Within PBEsol, Zr3CN [R32, no. 155] is found to have a N(E) within ~0.4 eV of EF of 0.606 states/eV per atom.